First-principles data

At the r2SCAN on HSE06 geometries level, a native N interstitial in wurtzite gallium(III) nitride (P63mc, no. 186) (charge +1, spin 1, about Cs symmetry, nucleus: Ga with 4 N at 1.96 Å, 2.91 Å from the atom with the most spin) shows a ⁶⁹Ga quadrupole coupling constant of 2.35 MHz and a ∫(ρ↑ − ρ↓) dV over the atom's Voronoi cell of 0.001 electrons.
At the transition-state theory on rev-vdW-DF2//r2SCAN+rVV10 level, the reaction Ru(tmm)(CO)3 → Ru(tmm)(CO)2* + CO (Ru(tmm)(CO)3 = tricarbonyl(trimethylenemethane)ruthenium) on hydrogen-passivated Si0.5Ge0.5(100)-(2×1) surface with a single H on every dimer atom (A = 1.22 nm², P = 10 Pa) (remark: this method missed its lab check on sticking probabilities; one random arrangement of the alloy; with estimated vibrations) shows a log10 of the net rate per site in s⁻¹ at 150 °C, ignoring competing reactions of -18.7, a log10 of the net rate per site in s⁻¹ at 250 °C, ignoring competing reactions of -15.3, a log10 of the net rate per site in s⁻¹ at 350 °C, ignoring competing reactions of -12.9 and a log10 of the net rate per site in s⁻¹ at 450 °C, ignoring competing reactions of -11.2.
According to PBEsol ΔSCF on r2SCAN+rVV10 geometries, an N atom (bonded to 3 C; one of 2 alike) of gaseous 1,3-dimethylimidazol-2-ylidene (IMe) (isolated molecule) has a N 1s binding energy (referenced to the vacuum level, calibrated to one measured line) of 405.96 eV and a N 1s binding energy shift relative to N bonded to 3 H in gas-phase NH3 of 0.44 eV.
According to HSE06-D3(BJ)//r2SCAN+rVV10, MoOCl4 adsorbed on a full inhibitor layer of trimethoxy(propyl)silane (bound by Si(nPr)(OMe)3 + H* → SiC5H13O2* + CH4O; 2.8 per nm²), less one molecule per cell, on amorphous SiO2 with 4.1 OH per nm² (1.45 nm² cell) (remark: not checked against measurements; one patch of a glass that a learned potential made; the slab has a lower form) has a molecular adsorption energy (negative if bound) of -1.09 eV.
At the ωB97M-V//r2SCAN+rVV10 level, the reaction Ge-H* + BuSH → Ge-SBu* + H2 (BuSH = butanethiol) on H-passivated Ge(100)-2×1 with each dimer atom bonded to one H (1.28 nm² periodic slab model) (remark: not checked against measurements) shows a ΔE_rxn (separated reactants → adsorbed products) of -0.72 eV, a reaction energy to the fully separated products, referenced to the separated reactants of -0.66 eV and a desorption energy of the gaseous by-product of 0.06 eV.
According to B3LYP-D4/C-PCM, the third transition state in the aqueous cleavage of the Si-N bond of Si(CH3)2(NH2)-NHSiH3 (a cluster model of SiCN) by water (helped by H3PO4) (3 further explicit waters, etchant at 1 mol/L, associative path; at this point: Si-N breaks) has a Si–N distance to the leaving group of 2.567 Å and an imaginary frequency magnitude of 90 cm^-1.
According to RPBE//rev-vdW-DF2, NO adsorbed on the Ru (10-15) facet (remark: the same calculation in rev-vdW-DF2 missed its lab check) has an adsorption energy ΔE_ads (exothermic negative) of -2.26 eV and a formation energy taking NH3(g), H2O(g) and H2(g) as reference states of 1.84 eV.
At the transition-state theory on r2SCAN+rVV10 level, RuO4 adsorbed on amorphous Si2N2O surface model with NH2, OH and NH groups at respective areal densities of 1.7, 3.4 and 3.4 nm⁻² (A = 1.18 nm², P = 10 Pa) (remark: not checked against measurements; an electron probably moves on adsorption; one patch of a glass that a learned potential made; the slab has a lower form) shows a log10(θ) at adsorption-desorption equilibrium for the intact molecule, 250 °C, reactions ignored of -6.6.
According to B2GP-PLYP-D3(BJ)//ωB97X-D3(BJ), the gas-phase dissociative electron attachment e⁻ + ZrCl3(NEtMe) → ZrCl2(NEtMe)⁻ + Cl (remark: not checked against measurements) has a 0 K thermochemical threshold energy of 4.31 eV.
At the r2SCAN+rVV10 level, Sm-substituted m-phase ZrO2 (P21/c) with a Sm cation fraction of 6.25% and a compensating O-vacancy fraction of 1.56% (no applied stress, one SQS realization with cell contents Zr30Sm2O63) shows an average Bader charge per Sm atom of 2.20 e, an average Bader charge per Zr atom of 2.68 e and an average Bader charge per O atom of -1.34 e.
According to r2SCAN + Boltzmann transport with a constant mean free path, hexagonal zirconium monophosphide (P63/mmc, no. 194) (r2SCAN lattice parameters and atomic positions) (remark: not checked against measurements) has a transverse orbital magnetoresistance Δρ/ρ at Bλ = 100 T nm (averaged over three axes) of 3.7 %, a transverse orbital magnetoresistance Δρ/ρ at Bλ = 1000 T nm (averaged over three axes) of 93 %, a longitudinal orbital magnetoresistance Δρ/ρ at Bℓ = 100 T nm, averaged over three axes of 2.0 % and a longitudinal orbital magnetoresistance Δρ/ρ at Bℓ = 1000 T nm, averaged over three axes of 33 %.
According to r2SCAN+rVV10, a 4-atom Cu cluster on Si(100)-(2×1):Cl with one Cl on each dimer atom (most stable isomer not lying flat on the surface) (remark: an atom lies within the surface) has a shortest Cu-Cu bond length in the cluster of 2.38 Å, a nearest-neighbor distance to a surface Cl atom of 2.26 Å, a Σq_Bader over the cluster atoms of 0.33 e, a net Hirshfeld spin moment of the cluster of 0.0 μ_B and an adhesion energy of the cluster to the support, without cluster relaxation energy (positive = attractive) of 5.46 eV.
According to r2SCAN meta-GGA, ZrO2, polar orthorhombic phase (Pca21) ((111) film, -1% biaxial strain, homogeneous switching via Pbcm with O crossing the cation planes) (remark: not checked against measurements) has a ferroelectric switching barrier of 136.7 meV per formula unit and a Ps = ΔP/2 along the c axis of 66.4 μC/cm2.
According to DD-r2SCAN, a defect pair of Zn incorporated on the Al sublattice and H at an interstitial site in wurtzite aluminum nitride (P63mc, no. 186) (global-minimum configuration found for each charge state) (remark: not checked against measurements) has a lowest principal value of the elastic dipole tensor for q = +1, EF = E_VBM (positive = expansive) of 4.1 eV, an intermediate principal value of the elastic dipole tensor (positive = expansive) for charge state +1, Fermi level at the VBM of 9.9 eV and a largest principal elastic dipole component, q = +1, Fermi level referenced to and set at the VBM (positive sign for lattice dilation) of 20.4 eV.
According to rev-vdW-DF2, the elementary step Ta(HI)NI2(ad) → TaNI2(ad) + HI(ad) on ε-TaN(10-11) terminated by N atoms (remark: this method puts whole depositions too far uphill) has a reaction energy with each species adsorbed separately of -0.62 eV.
According to ωB97M-V//ωB97X-D3(BJ), dissociative ionization of gas-phase TaO2I by electron impact to give TaOI⁺ + O + 2e⁻ (remark: not checked against measurements) has a 0 K thermochemical threshold energy of 14.68 eV.